Computed values

1. dissociative electron attachment to gas-phase SiOI yielding I⁻ and SiO: PBE0-D3(BJ)//ωB97X-D3(BJ) (remark: not checked against measurements) thermochemical reaction threshold ΔE(0 K) -2.15 eV
2. gas-phase electron-impact dissociative ionization e + NbO₂ → NbO⁺ + O + 2e: CCSD(T)//ωB97X-D3(BJ) (remark: not checked against measurements; some of this molecule's thresholds have a large triples correction) thermochemical reaction threshold ΔE(0 K) 13.83 eV